DFT results

- Cd₂SeTe (No. 156): PET-OMat-S (machine-learned potential) mean atomic volume 33 Å³ per atom
- HgSrTe₂ (No. 166): GGA-PBE lowest zone-center optical phonon frequency (negative if imaginary) 35.94 cm^-1
- CdPr₃C (No. 221): SevenNet-l3i5 (machine-learned potential) heat of formation -0.2 eV/atom
- W₂GeSiO₈ (No. 65): MACE-MPA-0 (machine-learned potential) lowest zone-center optical phonon frequency (negative if imaginary) 99.89 cm^-1
- Ga₃InSe₂S₂ (No. 156): PBE+D3(BJ) electron band mass 0.14 m0
- AlPN₂, isolated sheet: GGA-PBE cell parameter a 2.913 angstrom, length of lattice vector b 5.194 angstrom, mean NN distance 1.724 angstrom, distance between the outermost atomic planes 3.594 angstrom, d_min(P–first shell) 1.647 angstrom, first-shell P bond distance (max.) 1.776 angstrom
- GeGa₂Te₄ (No. 119): PET-MAD-S 1.6 (machine-learned potential) lowest zone-center optical phonon frequency (negative if imaginary) -106.1 cm^-1
- BaSrZr2O6 (Fm-3m), -2.4% biaxial strain in the (001) plane: LDA strain energy per atom 22.53 meV per atom, average of the two in-plane principal stresses (tension taken as positive) -11.10 GPa
- FeLiTl₂F₆ (No. 164): GGA-PBE maximum site-projected spin moment 3.895 μB
- SnCdO₂ (No. 99): PBE+D3(BJ) ρ 6.414 g cm⁻³, mean NN distance 2.221 angstrom, cell parameter a 3.968 angstrom, c 4.326 angstrom, mean Cd-site bond distance (CN = 4) 2.243 angstrom
- Zr₆BSnSi (No. 174): GGA-PBEsol ρ 6.772 g cm⁻³, mean NN distance 2.693 angstrom, cell parameter a 7.442 angstrom, c 3.604 angstrom, avg. 1NN shell distance (Zr site) 2.983 angstrom
- Ge₅Si₃ (No. 156): GFN1-xTB (tight binding) lowest zone-center optical phonon frequency (negative if imaginary) 44.72 cm^-1
- HfP₂S₆ (No. 43): r²SCAN (remark: doubtful) electron band mass 1.84 m0
- V₅CN₄ (No. 166): GGA-PBEsol mean atomic volume 9 Å³ per atom
- ZnV₃Li₃O₈ (No. 12): r²SCAN maximum site-projected spin moment 1.380 μB
- Sn₂SSe₃ (No. 12), +2% biaxial strain in the (100) plane: PBEsol+D3 (remark: doubtful: the gap is so narrow that the bands may be inverted) electron band mass 0.07 m0
- Ta (Im-3m): GGA-PBE elastic stiffness constant C44 76.38 GPa, Poisson's ratio νH in the Hill approximation 0.349, longitudinal sound speed in the polycrystalline material 4.141 km s⁻¹, transverse wave speed cT in a polycrystalline solid 1.992 km s⁻¹, Debye temperature (elastic) 253.2 K [experiment: C44 82.5 GPa (bcc, 298 K), Poisson's ratio 0.342 (bcc, 298 K), longitudinal speed of sound 4.16 km/s, transverse speed of sound 2036 m/s, or 2.036 km/s (293 K), Debye temperature 230 K (bcc, calorimetric)]
- MnCs₃F₆ (No. 2): r²SCAN computed band gap on the k-point mesh, which may exceed the true gap (0 if below 0.1 eV) 0.97 eV
- Cu₄NbTi (No. 38), -0.5% biaxial strain in the (001) plane: r²SCAN cell parameter a 4.347 angstrom, length of lattice vector b 8.121 angstrom, c 4.560 angstrom, ρ 8.148 g cm⁻³, mean NN distance 2.570 angstrom, d_min(Cu–first shell) 2.548 angstrom
- NbReS4, sheet, +2.4% biaxial strain in its plane: GGA-PBEsol lowest zone-center optical phonon frequency (negative if imaginary) 137.8 cm^-1
- fluorite-type CoSi2 (Fm-3m), -3% biaxial strain in the (001) plane: GGA-PBEsol electronic density of states near the Fermi level (within about 0.2 eV) 0.344 states/eV per atom, average Fermi velocity 7.241 10⁵ m/s, strain energy per atom 16.43 meV per atom, average of the two in-plane principal stresses (tension taken as positive) -6.716 GPa
- B₂NP (No. 156), -1% biaxial strain in the (11-20) plane: PET-MAD-S 1.6 (machine-learned potential) mean atomic volume 9 Å³ per atom
- GaSrGeH (No. 156), -1% biaxial strain in the (10-10) plane: GGA-PBEsol computed band gap 0.4 eV
- TaIrO4 (P21/c), at 15 GPa: r²SCAN cell parameter a 4.922 angstrom, length of lattice vector b 4.882 angstrom, c 4.898 angstrom, ρ 12.34 g cm⁻³, mean NN distance 1.986 angstrom, d_min(Ta–first shell) 1.970 angstrom